First-principles data

Crystal	Symmetry	System	Functional	Remark	Result
Ti2ZrMoC4	R3m	neutral Mo-on-Zr antisite, 32-atom cell	r2SCAN	-	mean outward NN displacement Δr around the defect -0.080 Å; maximum displacement of a host atom from its unrelaxed position 0.161 Å
Ni6AgS8	R-3	Se substituting for S (next to 1 Ag and 3 Ni), 1 in 16	SOGGA	doubtful: it includes the strain energy of another functional's geometry	energy of substitution 0.3 eV
(100) MoNi2Pt surface	I4/mmm, tetragonal	5.6 Å thick film	mBEEF	doubtful: it includes the strain energy of another functional's geometry	surface formation energy 2.5 J m⁻²
(100) Ga2Ir2La surface	P4/nmm, tetragonal	4.3 Å thick film	BLYP	doubtful: it includes the strain energy of another functional's geometry	surface formation energy 1.0 J m⁻²
(100) Pd5Sn surface	C2/m, monoclinic	12.4 Å thick film	r2SCAN+SOC	doubtful: it includes the strain energy of another functional's geometry	surface formation energy 1.6 J m⁻²
Mg2Pd9Ta	P4/mmm, tetragonal	neutral vacant Pd site (site 2 of 4), 24-atom supercell	MS-PBEl	-	electronic density of states near the Fermi level (within about 0.4 eV) 0.624 states/eV per atom
GeLi2PbSe4	I-42m, tetragonal	-	PBEsol	-	lowest ω_opt(Γ) (< 0 if imaginary) 16.00 cm⁻¹
Ga4Ge4S3Te	Pm, monoclinic	-	HSE06+D3(BJ)	-	calculated electronic band gap 0.9 eV
Rb2LiCrBr6	P-3m1	(10-10) surface, 18.9 Å film	HSE06	-	net magnetization 0.3 Bohr magnetons per atom
BaPdTe	-	(110)-oriented slab, about 11 Å thick, orientation given in the ordered crystal's axes, with strontium in place of the outermost barium	PBEsol	-	E_vac − E_VBM 3.7 eV
(001) CuS2Sr surface	Cmcm, orthorhombic	9.0 Å thick film	PBEsol	-	EA 3.9 eV
O16SnTi3Zr4	Pmm2, orthorhombic	-	rigid-ion Morse (force field)	-	bulk modulus 243 GPa